Within r²SCAN+rVV10//rev-vdW-DF2, TiCl4(ads) on C54-TiSi2(111) (Si-term., 17.6 H/nm² preadsorbed) (1.36 nm² cell) (remark: the same calculation in rev-vdW-DF2 missed its lab check on clean surfaces; the surface itself rearranges; the layer has a lower arrangement that the search missed; the search may have missed a lower arrangement of the layer; may include a further rebuilding of the surface; it binds differently on the clean surface) is found to have a change in adsorption energy from the clean surface (positive if weaker) of 0.31 eV. Ir(hfac)(CO)2 adsorbed on Ir(211) precovered with 2.2 Si per nm² (1.82 nm² cell, hfac: hexafluoroacetylacetonate) was studied in rev-vdW-DF2 (remark: this method missed its lab check on clean surfaces; an adsorbed state may be short-lived; it binds differently on the clean surface), where its change in adsorption energy from the clean surface (positive if weaker) equals 0.79 eV. Within r²SCAN+rVV10//rev-vdW-DF2, CH3O(ads) on Rh(211) at a preadsorbed hfac coverage of 1.7 nm⁻² (1.78 nm² cell, hfac: hexafluoroacetylacetonate) (remark: the same calculation in rev-vdW-DF2 missed its lab check on clean surfaces; the layer has a lower arrangement that the search missed; the search may have missed a lower arrangement of the layer; the slab's lower magnetic state isn't used; the clean surface's cell may differ in width) is found to have a change in adsorption energy from the clean surface (positive if weaker) of 0.00 eV. MoBr4 adsorbed on Si-terminated Mo3Si(110) with 17.7 × 10¹⁴ atoms/cm² of predeposited Si (1.35 nm² cell) was studied in r²SCAN+rVV10//rev-vdW-DF2 (remark: the same calculation in rev-vdW-DF2 missed its lab check on clean surfaces; the surface itself rearranges; it may split as it lands; the search may have missed a lower arrangement of the layer), where its change in adsorption energy from the clean surface (positive if weaker) equals 0.88 eV. SiH3SiH2 on the Si-terminated CoSi2(111) surface with a precoverage of 2.7 Cp per nm² (1.49 nm² cell) was studied in optB88-vdW//rev-vdW-DF2 (remark: the same calculation in rev-vdW-DF2 missed its lab check on clean surfaces; the layer rearranges into a higher form than its reference, and a lower one may exist; a bond is so stretched that an adsorbate may be little more than its pieces; the search may have missed a lower arrangement of the layer; the clean surface was searched harder than the layer; the clean surface's cell may differ in width), where its change in adsorption energy from the clean surface (positive if weaker) equals 0.23 eV. Within optB88-vdW//rev-vdW-DF2, CH2CH2OH on (CH3)3CN-precovered Mo(110) (2.9 (CH3)3CN/nm²) (1.75 nm² cell) (remark: the same calculation in rev-vdW-DF2 missed its lab check on clean surfaces; the clean surface was searched harder than the layer; the clean surface's cell may differ in width) is found to have a change in adsorption energy from the clean surface (positive if weaker) of 0.58 eV. Within rev-vdW-DF2, Ta(CH3)3Cl2 on Al-terminated Al3Ta(110) with 7.2 preadsorbed CH3 per nm² (1.4 nm² cell) (remark: this method missed its lab check on clean surfaces; the layer has a lower arrangement that the search missed; it binds differently on the clean surface) is found to have a change in adsorption energy from the clean surface (positive if weaker) of 0.21 eV. Within rev-vdW-DF2, HCOO(ads) on Ru(0001) at a preadsorbed hfac coverage of 1.3 nm⁻² (1.59 nm² cell, hfac: hexafluoroacetylacetonate) (remark: this method missed its lab check on clean surfaces; the clean surface's cell may differ in width) is found to have a change in adsorption energy from the clean surface (positive if weaker) of -0.12 eV. Cu(hfac)(cod) adsorbed on Al-terminated θ-CuAl2(001) precovered with 13.7 H per nm² (1.83 nm² cell, cod: 1,5-cyclooctadiene, hfac: hexafluoroacetylacetonate) was studied in r²SCAN+rVV10//rev-vdW-DF2 (remark: the same calculation in rev-vdW-DF2 missed its lab check on clean surfaces; the surface itself rearranges; the layer rearranges into a higher form than its reference, and a lower one may exist; an adsorbed state may be short-lived; it may split as it lands; a bond is so stretched that an adsorbate may be little more than its pieces; may include a further rebuilding of the surface; it binds differently on the clean surface), where its change in adsorption energy from the clean surface (positive if weaker) equals -0.22 eV. Al(CH3CH(CH2)CH3)3 adsorbed on Al-terminated RuAl(100) precovered with 2.5 (Cp) per nm² (1.61 nm² cell) was studied in optB88-vdW//rev-vdW-DF2 (remark: the same calculation in rev-vdW-DF2 missed its lab check on clean surfaces; it binds differently on the clean surface), where its change in adsorption energy from the clean surface (positive if weaker) equals 0.55 eV. AlH3(N(CH3)3) adsorbed on Al/Sc-terminated Al3Sc(111) precovered with 5.2 I per nm² (1.16 nm² cell) was studied in RPBE//rev-vdW-DF2 (remark: the same calculation in rev-vdW-DF2 missed its lab check on clean surfaces; the layer rearranges into a higher form than its reference, and a lower one may exist; an adsorbed state may be short-lived; it may split as it lands), where its change in adsorption energy from the clean surface (positive if weaker) equals 0.86 eV. adsorbed SiH3 on dmap-precovered (1.9 nm⁻²) Ni/Si-terminated NiSi(111) (1.54 nm² cell, dmap: 1-dimethylamino-2-propoxide) was studied in optB88-vdW//rev-vdW-DF2 (remark: the same calculation in rev-vdW-DF2 missed its lab check on clean surfaces; the layer has a lower arrangement that the search missed; the clean surface's cell may differ in width), where its change in adsorption energy from the clean surface (positive if weaker) equals -0.02 eV. a NbBr5 adsorbate on Si-terminated NbSi2(10-12) bearing 7.8 Cl atoms nm⁻² (1.53 nm² cell) was studied in r²SCAN+rVV10//rev-vdW-DF2 (remark: the same calculation in rev-vdW-DF2 missed its lab check on clean surfaces; the surface itself rearranges; an adsorbed state may be short-lived; it may split as it lands; the layer has a lower arrangement that the search missed; it binds differently on the clean surface), where its change in adsorption energy from the clean surface (positive if weaker) equals 2.43 eV. IrF6 adsorbed on Si-terminated IrSi(011) (axes b < a < c) carrying 10.2 preadsorbed H per nm² (1.57 nm² cell) was studied in rev-vdW-DF2 (remark: this method missed its lab check on clean surfaces; it may split as it lands), where its change in adsorption energy from the clean surface (positive if weaker) equals 0.34 eV. Within RPBE//rev-vdW-DF2, atomic Cl adsorbed on Co/Si-terminated CoSi(100) precovered with 1.9 (EtCp) per nm² (1.56 nm² cell) (remark: the same calculation in rev-vdW-DF2 missed its lab check on clean surfaces; the clean surface's cell may differ in width) is found to have a change in adsorption energy from the clean surface (positive if weaker) of -0.10 eV. SiH3N(CH3)2 adsorbed at 5.7 Cl nm⁻² precoverage on the Ni-terminated δ-Ni2Si(100) surface (axes b<a<c) (1.05 nm² cell) was studied in optB88-vdW//rev-vdW-DF2 (remark: the same calculation in rev-vdW-DF2 missed its lab check on clean surfaces; the layer rearranges into a higher form than its reference, and a lower one may exist; it may split as it lands; an adsorbed state may be short-lived), where its change in adsorption energy from the clean surface (positive if weaker) equals 0.46 eV.